DFT results

LaGaAl [P63/mmc] by r²SCAN => lattice parameter a 4.354 angstrom, lattice constant c 9.035 angstrom
CaMg2Cu4(101) [I4/mcm], thickness t = 11.1 Å by EV93 => DOS within ~0.2 eV of EF 0.420 states/eV per atom